At the r²SCAN level, Na4Au2BiAs (Amm2) shows a r2SCAN band gap before spin-orbit correction of 0.55 eV.
At the r²SCAN level, CoTi3Se6 (R-3) shows a compression modulus of 60 GPa.